| compound | symmetry | case | method | remark | result |
|---|---|---|---|---|---|
| cubic Fe3Ni | No. 225 | - | r2SCAN | - | atomic volume 12 Å³/atom |
| orthorhombic ScAl2N3 | No. 36 | - | r2SCAN | - | electronic part of the relative permittivity (εel) 5.02; lowest zone-center optical phonon frequency 217 cm-1; highest Γ-point phonon frequency including LO–TO splitting 867 cm-1 |
| rhombohedral RuBO3 | No. 167 | temperature: 300 | Boltzmann equation in the hybrid HSE06 | without scattering by spins | directionally averaged HSE06 κL at 300 K 54.4 W/m·K; phonon thermal conductivity κph in the direction where it is lowest, from the Boltzmann equation with HSE06 at 300 K 50.56 W/m·K; κL anisotropy (max/min) at 300 K from the HSE06 phonon BTE 1.12 |
| rhombohedral ordered CsBa0.25Sr0.75AsO3 | No. 146 | - | r2SCAN | - | atomic volume 23 Å³/atom |
| monoclinic tribarium tungstate | No. 15 | - | r²SCAN+U | - | magnetic moment per atom 0.0 μB/atom |
| rhombohedral Cs5Tl3Ni8Cr12O48 | No. 146 | temperature: 300 | Boltzmann equation in r²SCAN+U | - | mean fractional phonon linewidth ⟨Γ/ω⟩ at T = 300 K from r²SCAN+U 5.2 %; fraction of the lattice thermal conductivity from wave-like tunneling at 300 K in r2SCAN with a Hubbard U correction 79 % |
| hexagonal Ba2CeO4 | No. 189 | - | r2SCAN | - | heat of formation -3.2 eV/atom |
| BaFe3NiAs12 | R-3 | temperature: 300, grain: 50 | Boltzmann equation in PET-MAD, on a structure that the potential relaxed and DFT didn't | - | orientationally averaged κph at T = 300 K from the BTE with MLIP force constants 10.84 W/m·K; largest eigenvalue of the κl tensor at 300 K (MLIP + BTE) 11.31 W/m·K; κL along the lowest-κ direction at 300 K (MLIP, BTE) 10.61 W/m·K; max-to-min anisotropy ratio of the phonon thermal conductivity at 300 K from BTE calculations with a machine-learned force field 1.07; mean lattice contribution to the thermal conductivity at 300 K with all elements monoisotopic (Boltzmann equation, machine-learnt potential) 10.89 W/m·K; average phonon linewidth as a percentage of frequency at 300 K from a BTE calculation with a machine learning potential (MLP) 0.43 % |
| chalcopyrite MgSnAs2 | - | - | HSE06 | - | theoretical Eg^dir 1.25 eV; crystallographic density Dx 4.40 g/cc; energy relative to the most stable decomposition products -38 meV/atom |
| LuMgGaO4 | R3m | (10-14) surface | r2SCAN | - | surface formation energy 1.5 J/m^2 |
| orthorhombic CuCoVO4(OH) | No. 19 | - | r2SCAN | - | heat of formation -1.6 eV/atom |
| Pb3BiNiNb3O13 | Pc | temperature: 300 | Boltzmann equation in PET-OMat, on a structure that the potential relaxed and DFT didn't | - | fractional contribution of the wave-like channel to κph at T = 300 K from the BTE using a machine-learning potential (MLP) 58.16 %; 4ph share of the total scattering rate of heat-carrying phonons at 300 K (phonon BTE with an ML potential) 12.4 %; cutoff MFP giving half of the total lattice thermal conductivity at 300 K by the BTE with a machine-learned force field 4.2 nm; BTE-calculated a-axis lattice thermal conductivity κL at T = 300 K using a machine learning potential (MLP) 0.96 W/m·K; κ_lat along the b axis at 300 K from the phonon Boltzmann equation with a machine-learned potential 1.10 W/m·K; lattice contribution to the c-axis thermal conductivity at 300 K from Boltzmann transport theory with a machine learning potential (MLP) 0.90 W/m·K |